DFT results

At the HSE06 hybrid DFT level, BaAgZn2 (R-3m) (remark: without LO-TO splitting) shows a highest optical phonon frequency at Γ of 152 1/cm.